First-principles data

According to r²SCAN+D4, neutral Rb_i in RbLiTeCl6 in #149 (periodic cell with 27 atoms) has a net spin magnetization integrated over the cell of 1 μ_B and a highest spin magnetic moment among all atomic sites of 0.141 μ_B.
At the PBE0 level, neutral v_In (site 1 of 4) in In4Al3Sb7 in #8 (periodic cell with 42 atoms) (remark: doubtful) shows a net spin magnetization integrated over the cell of 1 μ_B.
According to r2SCAN, S substituting for Si (11-fold site) in Fe3Al2Si3 in P-1 (1 in 12) has a net spin magnetization integrated over the cell of 2 μ_B and a highest spin magnetic moment among all atomic sites of 0.801 μ_B.
According to r2SCAN, Ca substituting for Sc in La2ScAlO6 in P21/c (1 in 4) (remark: doubtful: the moment doesn't fit the electron count, so bands are partly filled on this k-mesh) has a net spin magnetization integrated over the cell of 0.633 μ_B and a highest spin magnetic moment among all atomic sites of 0.054 μ_B.
According to r²SCAN+rVV10, Cs_Ba (site 3 of 3) in Ba4Nb2O9 in #176 (1 of 8 replaced) has a net spin magnetization integrated over the cell of 1 μ_B and a highest spin magnetic moment among all atomic sites of 0.280 μ_B.
According to MS1, neutral v_N (next to 1 Mg and 3 Sc) in MgSc6SnN8 in #111 (periodic cell with 32 atoms) has a net spin magnetization integrated over the cell of 1 μ_B and a highest spin magnetic moment among all atomic sites of 0.100 μ_B.
According to LDA, Cs6Na3Ir3O2Cl16 in #1 (dopant pair: middle) has a net spin magnetization integrated over the cell of 2 μ_B and a highest spin magnetic moment among all atomic sites of 0.513 μ_B.
At the PBEsol level, Sn_As in CsZnAs in #12 (1 of 12 replaced) (remark: doubtful) shows a net spin magnetization integrated over the cell of 0.302 μ_B and a highest spin magnetic moment among all atomic sites of 0.050 μ_B.
According to PBEsol, Sb_Sn in SrLaFeSnO6 in #7 (1 of 4 replaced) (remark: not the ground state) has a net spin magnetization integrated over the cell of 19 μ_B and a highest spin magnetic moment among all atomic sites of 3.789 μ_B.
According to PBEsol, neutral v_O (site 2 of 2) in MgMnSe2O8 in #119 (periodic cell with 36 atoms) has a net spin magnetization integrated over the cell of 15 μ_B and a highest spin magnetic moment among all atomic sites of 4.450 μ_B.
At the r2SCAN level, Au_W in SrWO4 in #15 (1 of 4 replaced) shows a net spin magnetization integrated over the cell of 3 μ_B and a highest spin magnetic moment among all atomic sites of 0.594 μ_B.
According to WC, Au_Mg (site 1 of 3) in Mg2ZnO3 in #65 (1 of 16 replaced) has a net spin magnetization integrated over the cell of 1 μ_B and a highest spin magnetic moment among all atomic sites of 0.477 μ_B.
According to r2SCAN, Ni substituting for P (site 2 of 2) in CdP2 in Pna21 (1 in 16) (remark: doubtful) has a net spin magnetization integrated over the cell of 0.333 μ_B and a highest spin magnetic moment among all atomic sites of 0.144 μ_B.
At the r2SCAN level, a neutral O vacancy (site 1 of 2) in Na5PuO6 in C2/m (36-atom cell) shows a net spin magnetization integrated over the cell of 5 μ_B and a highest spin magnetic moment among all atomic sites of 2.616 μ_B.
At the PBEsol level, neutral v_O (4-fold site) in ScNiAlO4 in #74 (periodic cell with 28 atoms) (remark: not the ground state) shows a net spin magnetization integrated over the cell of 7.917 μ_B and a highest spin magnetic moment among all atomic sites of 1.550 μ_B.
At the r2SCAN level, neutral H_i in AgBiW2O8 in #12 (periodic cell with 24 atoms) shows a net spin magnetization integrated over the cell of 1 μ_B.